First-principles data

LuVPO (Pmma), +2% biaxial strain in the (100) plane, other dimensions held
functional: DFT-r2SCAN
maximum local spin moment: 2.075 μ_B
ΔE vs. the undeformed cell: 11.33 meV atom⁻¹
average of the two in-plane principal stresses (tension taken as positive): 5.091 GPa